Simulation summary

formula	system	theory	remark	result
TS geometry for migration of atomic oxygen into Ta(110)	1.6 O atoms/nm², between its most stable site on the surface and that up to 2.15 Å deep	rev-vdW-DF2	-	lower of the two O vibrational frequencies perpendicular to the path (host atoms fixed) 397 cm-1; frequency ν of the stiffer of the two O vibrations perpendicular to the diffusion path, host held fixed 551 cm-1
TS geometry for migration of atomic oxygen into Rh(111)	1.8 O atoms/nm², between its most stable site on the surface and that up to 2.15 Å deep	rev-vdW-DF2	-	lower of the two O vibrational frequencies perpendicular to the path (host atoms fixed) 409 cm-1; frequency ν of the stiffer of the two O vibrations perpendicular to the diffusion path, host held fixed 619 cm-1
TS geometry for migration of atomic oxygen into Al(111)	2.0 O atoms/nm², between its most stable site on the surface and that up to 2.15 Å deep	rev-vdW-DF2	-	lower of the two O vibrational frequencies perpendicular to the path (host atoms fixed) 247 cm-1; frequency ν of the stiffer of the two O vibrations perpendicular to the diffusion path, host held fixed 500 cm-1
one additional O atom incorporated in an amorphous WN matrix	in one cell, at the most stable site, with nearby atoms W 1.98, W 2.07, W 2.14 Å away	r2SCAN meta-GGA	a learned potential made the glass	O vib. freq. (lowest of 3, fixed host) 446 cm-1; O vibrational frequency (host atoms fixed, middle of three modes) 561 cm-1; O vib. freq. (highest of 3, fixed host) 678 cm-1
subsurface oxygen occupying an interstitial position in Ir(111)	the most weakly bound atom of an adsorbed layer of 5.2 O atoms/nm² (3 per cell), with the others left on the surface, most stable site up to 2.15 Å deep	rev-vdW-DF2	-	frozen-host frequency of the lowest-lying of the three vibrational modes of the oxygen atom 556 cm-1; middle of the three vibrational frequencies of O (host atoms fixed) 570 cm-1; frozen-host frequency of the hardest of the three vibrational modes of the oxygen atom 659 cm-1
an extra O atom in amorphous Ta75Si25	in one cell, at the most stable site, with nearby atoms Ta 2.11, Ta 2.11, Ta 2.14, Ta 2.16, Ta 2.16 Å away	r2SCAN meta-GGA	a learned potential made the glass	O vib. freq. (lowest of 3, fixed host) 456 cm-1; O vibrational frequency (host atoms fixed, middle of three modes) 514 cm-1; O vib. freq. (highest of 3, fixed host) 524 cm-1
an extra O atom in amorphous Ta4N5	in one cell, at the highest saddle of the easiest endless path, with nearby atoms Ta 1.96, Ta 2.05, Ta 2.11, N 2.15 Å away	r2SCAN meta-GGA	a learned potential made the glass; no mode is imaginary here, as the unstable one also moves the host	O vib. freq. (lowest of 3, fixed host) 373 cm-1; O vibrational frequency (host atoms fixed, middle of three modes) 527 cm-1; O vib. freq. (highest of 3, fixed host) 718 cm-1
subsurface oxygen occupying an interstitial position in Al-terminated Al₃Ti(110)	the most weakly bound atom of an adsorbed layer of 5.7 O atoms/nm² (4 per cell), with the others left on the surface, most stable site up to 2.15 Å deep	rev-vdW-DF2	-	frozen-host frequency of the lowest-lying of the three vibrational modes of the oxygen atom 289 cm-1; middle of the three vibrational frequencies of O (host atoms fixed) 398 cm-1; frozen-host frequency of the hardest of the three vibrational modes of the oxygen atom 595 cm-1
subsurface oxygen occupying an interstitial position in Si-terminated NiSi₂(111)	2.0 O atoms/nm², most stable site 2.58 to 5.16 Å deep	rev-vdW-DF2	a whole plane shifted sideways, so it may depend on the slab's size	frozen-host frequency of the lowest-lying of the three vibrational modes of the oxygen atom 177 cm-1; middle of the three vibrational frequencies of O (host atoms fixed) 633 cm-1; frozen-host frequency of the hardest of the three vibrational modes of the oxygen atom 718 cm-1
an extra O atom in amorphous Ti35Al15N50	in one cell, at the most stable site, with nearby atoms Al 1.80, Al 1.89, Al 1.92, Ti 2.23 Å away	r2SCAN meta-GGA	a learned potential made the glass	O vib. freq. (lowest of 3, fixed host) 413 cm-1; O vibrational frequency (host atoms fixed, middle of three modes) 507 cm-1; O vib. freq. (highest of 3, fixed host) 627 cm-1
O adsorbed on Cu(111)	the most weakly bound atom of an adsorbed layer of 5.9 O atoms/nm² (3 per cell), with the others left on the surface, most stable site	rev-vdW-DF2	-	frozen-host frequency of the lowest-lying of the three vibrational modes of the oxygen atom 399 cm-1; middle of the three vibrational frequencies of O (host atoms fixed) 441 cm-1; frozen-host frequency of the hardest of the three vibrational modes of the oxygen atom 481 cm-1
subsurface interstitial O under the Si-terminated C54-TiSi2(111) surface	axes a < b < c, the most weakly bound atom of an adsorbed layer of 4.4 O atoms/nm² (3 per cell), with the others left on the surface, most stable site up to 2.15 Å deep	rev-vdW-DF2	the clean surface is partly reconstructed; metastable, as a structure with a displaced host atom lies lower	frozen-host frequency of the lowest-lying of the three vibrational modes of the oxygen atom 327 cm-1; middle of the three vibrational frequencies of O (host atoms fixed) 425 cm-1; frozen-host frequency of the hardest of the three vibrational modes of the oxygen atom 612 cm-1
atomic O on the Al/Rh-terminated RhAl(110) surface	the most weakly bound atom of an adsorbed layer of 5.3 O atoms/nm² (4 per cell), with the others left on the surface, most stable site	rev-vdW-DF2	-	frozen-host frequency of the lowest-lying of the three vibrational modes of the oxygen atom 177 cm-1; middle of the three vibrational frequencies of O (host atoms fixed) 472 cm-1; frozen-host frequency of the hardest of the three vibrational modes of the oxygen atom 561 cm-1
subsurface oxygen occupying an interstitial position in Ru(0001)	1.7 O atoms/nm², most stable site up to 2.15 Å deep	rev-vdW-DF2	-	frozen-host frequency of the lowest-lying of the three vibrational modes of the oxygen atom 544 cm-1; middle of the three vibrational frequencies of O (host atoms fixed) 547 cm-1; frozen-host frequency of the hardest of the three vibrational modes of the oxygen atom 735 cm-1
subsurface interstitial O under the Si-terminated IrSi(011) surface	axes b < a < c, the most weakly bound atom of an adsorbed layer of 5.1 O atoms/nm² (4 per cell), with the others left on the surface, most stable site 2.15 to 4.3 Å deep	rev-vdW-DF2	the layer reconstructs the surface, and other reconstructions may be lower; a whole plane shifted sideways, so it may depend on the slab's size; metastable, as a structure with another adatom moved lies lower	frozen-host frequency of the lowest-lying of the three vibrational modes of the oxygen atom 306 cm-1; middle of the three vibrational frequencies of O (host atoms fixed) 432 cm-1; frozen-host frequency of the hardest of the three vibrational modes of the oxygen atom 632 cm-1
one additional O atom incorporated in an amorphous Ir₄₅Ta₅₅ matrix	in one cell, at the highest saddle of the easiest endless path, with nearby atoms Ta 1.96, Ta 2.00, Ta 2.01, Ir 2.19 Å away	r2SCAN meta-GGA	a learned potential made the glass; no mode is imaginary here, as the unstable one also moves the host	O vib. freq. (lowest of 3, fixed host) 210 cm-1; O vibrational frequency (host atoms fixed, middle of three modes) 590 cm-1; O vib. freq. (highest of 3, fixed host) 633 cm-1